Ti₄SiN₃ [R3̄m] was studied in DFT-r2SCAN, where its r2SCAN superconducting gap anisotropy on the Fermi surface equals 56 %, its intrinsic coherence length ξ_0 from r²SCAN equals 76 nm, its intrinsic London penetration depth calculated with r²SCAN equals 79 nm, its r2SCAN product λ⟨ω²⟩ of EPC constant and mean square phonon frequency equals 957 meV² and its logarithmic average phonon frequency ω_log equals 33.0 meV.